Simulation summary

The (001) surface of CrB-type niobium monoboride (film 7.9 angstroms in thickness) was studied in DFT (PBEsol), where its γ_surf equals 3.57 J/m².
The (11-20) surface of ZnCdMgO3 (P3m1, No. 156) (film 7.9 angstroms in thickness) was studied in SevenNet-0 (machine-learned potential), where its γ_surf equals 1.25 J/m².